Calculated properties

HISS predicts that Pb(In) in In₂MnO₈Te in Cmmm, #65 (1 out of 4) (remark: doubtful) has a calculated maximum bandgap in the neighbourhood of the Fermi energy of 1.094 eV.
mTASK gives V(Se)⁰ in a sheet of ordered W₀.₅Mo₀.₅S₁.₅Se₀.₅ (36 atoms per supercell) a calculated maximum bandgap in the neighbourhood of the Fermi energy of 1.409 eV and a calculated energy gap between occupied and unoccupied states of 1.409 eV.
Measurements on undoped O2Ti (rutile, P42/mnm) find a band gap of 3.0 eV (direct). HSE06 gives Br(O) in rutile O₂Ti in P4₂/mnm, #136 (3.12% Br-doped) a calculated maximum bandgap in the neighbourhood of the Fermi energy of 3.099 eV, a calculated energy gap between occupied and unoccupied states of 0.000 eV, a total spin magnetic moment of the cell of 1 Bohr magnetons and a max. atomic spin moment ms of 0.093 Bohr magnetons.
r²SCAN predicts that V(P)⁰ (site 5 of 5) in Ba₂IP₇ in P2₁/m, #11 (40 atoms per supercell) has a calculated maximum bandgap in the neighbourhood of the Fermi energy of 0.766 eV and a calculated energy gap between occupied and unoccupied states of 0.766 eV.